First-principles data

Ba5IrAu2 [C2/c] was studied in DFT-r2SCAN, where its Fermi-level DOS including spin-orbit effects equals 0.53 per eV per atom.

cubic PtPd2Sb [No. 216] was studied in DFT-r2SCAN, where its Fermi-level DOS including spin-orbit effects equals 0.51 per eV per atom.

Within DFT-r2SCAN, cubic IrVTi2 [No. 225] is found to have a Fermi-level DOS including spin-orbit effects of 0.74 per eV per atom and a cohesive energy per atom with spin-orbit coupling (SOC) of 5.75 eV per atom.

tetragonal BiCe2ON [No. 119] was studied in DFT-r2SCAN, where its Fermi-level DOS including spin-orbit effects equals 0.48 per eV per atom.

ThIr2 [Fd-3m] was studied in DFT-r2SCAN, where its Fermi-level DOS including spin-orbit effects equals 1.00 per eV per atom.

orthorhombic Zn2AuHf [No. 63] was studied in DFT-r2SCAN, where its Fermi-level DOS including spin-orbit effects equals 0.57 per eV per atom.

ScNb4Te8 [P63/mmc] was studied in r²SCAN+rVV10, where its Fermi-level DOS including spin-orbit effects equals 0.40 per eV per atom.

Within DFT-r2SCAN, tetragonal Sn3Pd4CaSr2 [No. 115] is found to have a Fermi-level DOS including spin-orbit effects of 0.56 per eV per atom.